- HfZr4CN4 (C2/m), neutral N vacancy (next to 3 Hf and 3 Zr), 30-atom cell: LDA density of electronic states g(E) within roughly 0.4 eV on either side of the Fermi level 0.300 states/eV per atom
- PtTiSi (Pnma, no. 62), (001) facet, 11.0 Å thick film: PBEsol E_surf 2.55 J m⁻²
- rock-salt CaTe: PBEsol length of lattice vector a 6.299 Å, density 4.455 g/cm³, mean nearest-neighbour distance 3.150 Å, average distance d_avg from Ca to the 6 nearest atoms 3.150 Å [measured: a = 6.34 Å (rock-salt, 298 K), density 4.33 g/cm³ (B1)]
- ZrN (P63/mmc), C substituting for N, 12.5% C: r2SCAN density of electronic states g(E) within roughly 0.4 eV on either side of the Fermi level 0.246 states/eV per atom
- MoSSe, Cl on the Se site (ClSe) in a sheet, 14.3% Cl substitution: PBEsol total spin magnetic moment of the cell 1 μB, largest local magnetic moment (spin contribution) 0.234 μB
- Ga3AlIn2N6 (P31m): PET-MAD-S 1.6 (machine-learned potential) softest optical mode frequency at q = 0 (negative if unstable) 123.9 cm⁻¹
- Bi3SbS3Te3 (Cm, no. 8), (010) facet, 4.2 Å thick film: PBEsol E_vac − E_CBM 3.47 eV
- SnSeTe (P3m1, no. 156): PBE density of electronic states g(E) within roughly 0.2 eV on either side of the Fermi level 0.499 states/eV per atom, ⟨vF⟩ 7.006 10⁵ m/s
- ordered In0.5Ga0.5As0.75Sb0.25 (R3m, no. 160), (11-20) facet, 4.2 Å thick film: PBEsol E_vac − E_VBM 5.10 eV
- Si2GeN4 (P21/m, no. 11): SevenNet-l3i5 (machine-learned potential) ΔHf -0.77 eV atom⁻¹
- In3AsSb2 (P3m1, no. 156), (11-20) facet, 6.8 Å thick film: LDA calculated direct band gap 0.553 eV
- ordered Zr0.5Ti1.5Te2P, 2D form: LDA density of electronic states g(E) within roughly 0.4 eV on either side of the Fermi level 0.472 states/eV per atom
- alpha-quartz SiO2, (0001) facet, 7.3 Å thick film: HSE06@PBE E_vac − E_CBM 4.34 eV [measured: SiO2 (amorphous): electron affinity 0.9 eV (300 K, approximate)]
- CoFe (P2/c), (001) surface, 8.0 Å film: PBEsol calculated band-gap energy 0.00 eV [measured: bulk CoFe (phase not stated): band gap 0 eV (metallic, no gap)]
- MnFePdSi (F-43m), Pt substituting for Pd, 25% Pt: MS2 density of electronic states g(E) within roughly 0.4 eV on either side of the Fermi level 0.365 states/eV per atom, spin polarisation near the Fermi level 74.99 %, total spin magnetic moment of the cell 19.99 μB, largest local magnetic moment (spin contribution) 3.345 μB
- Cu2InSb (P-6m2, no. 187), (11-20) facet, 12.6 Å thick film: r2SCAN+rVV10 vacuum work function 4.51 eV
- Ga8Ca3 (C2/m, no. 12), Sn on the Ga site (SnGa) (site 2 of 4), 1 out of 24: PET-OMat-S (machine-learned potential) ΔE_sub 0.16 eV
- zinc-blende Si0.5Ge0.5: PBE length of lattice vector a 5.596 Å, density 3.817 g/cm³, mean nearest-neighbour distance 2.423 Å, average distance d_avg from Ge to the 4 nearest atoms 2.423 Å
- Ni3CoSi8 (Cmmm, no. 65), Cu on the Ni site (CuNi) (site 1 of 2), 1 out of 6: PET-OMat-S (machine-learned potential) ΔE_sub 1.71 eV
- ordered Sb2S0.5Se1.5Te (P1, no. 1), neutral Te on the Se site (TeSe) (site 1 of 3), 30-site supercell, all Δμ = 0 relative to the elemental phases: PET-OMAD-S+D3(BJ) (machine-learned potential) defect formation enthalpy ΔHf 0.27 eV
- Zn4CdCaGe2 (R-3m, no. 166), neutral Zn on the Ge site (ZnGe), 32-site supercell, all Δμ = 0 relative to the elemental phases: r2SCAN+SOC (remark: doubtful: it includes the strain energy of another functional's geometry) defect formation enthalpy ΔHf 0.19 eV
- cubic BP, neutral B on the P site (BP), cell size N_atoms = 54: PBE avg. 1NN radial relaxation around the defect (+ outward, − inward) -0.133 Å, maximum host-atom displacement 0.133 Å
- zinc-blende AlN, (110) facet, 7.8 Å thick film: PBEsol (remark: doubtful: it includes the strain energy of another functional's geometry) E_surf 2.46 J m⁻²
- Mg3Sb2 (P-3m1), Ga substituting for Mg (7-fold site), 1 in 27: PBEsol+D3(BJ)-ATM (remark: doubtful) ΔE_sub 0.85 eV